Simulation summary

* (010) V₂NbTa₂C₅ surface (space group Immm), 6.6 Å thick film: rev-vdW-DF2 (remark: doubtful: it includes the strain energy of another functional's geometry) surface energy 1.83 J/m²
* Sn₂GeSiO₈ (space group Cmm2), neutral vacant tin site (Va_Sn) (site 1 of 2), supercell of 24 atoms: PBE+D3(BJ) net spin moment of the cell 3.984 μB, largest spin moment on one atom 0.577 μB
* (112̄0) K₄HgP₂ surface (space group R3̄m), 14.0 Å thick film: r2SCAN (remark: doubtful: it includes the strain energy of another functional's geometry) surface energy 0.34 J/m²
* TaNb3As4O20 (space group Pm): PBE (remark: doubtful) hole mass (harmonic mean over directions) 2.140 m_e
* BaSbCl (space group Cc): PET-OMAD-S (machine-learned potential) formation energy -1.07 eV per atom
* Si3C (space group Imm2): revPBE density of states within about 0.4 eV of the Fermi level 0.121 states/eV per atom
* ZnHgIn4S8 (space group F-43m): SCAN hole mass (harmonic mean over directions) 1.050 m_e
* In₂PAs (space group P4̄m2), cadmium substitutional on indium (Cd_In), Cd doping level: 6.25%: LDA calculated gap between filled and empty levels 0.000 eV